Calculated properties

Al<sub>8</sub>Cu<sub>2</sub>Ni<sub>5</sub>Ir [Cmmm] (under uniaxial strain of -1.2% in the [100] direction) was studied in DFT-PBEsol, where its lattice constant a equals 5.758 Å, its lattice constant b equals 8.254 Å, its lattice constant c equals 8.240 Å, its density equals 7.028 g/cm³, its mean distance to the nearest neighbour equals 2.495 Å and its shortest distance from Ni to its first shell of neighbours equals 2.460 Å.